Computed values

[DFT (r2SCAN)] β-Zn2P2O7 (C2/m): average distance between Zn and its 6 nearest neighbours = 2.129 Å
[DFT (r2SCAN)] SnPbZn2S4 (P2/m): average distance between Zn and its 6 nearest neighbours = 2.595 Å
[hybrid DFT (HSE06)] ordered Zn0.5Hg0.5O (C2/c): average distance between Zn and its 6 nearest neighbours = 2.162 Å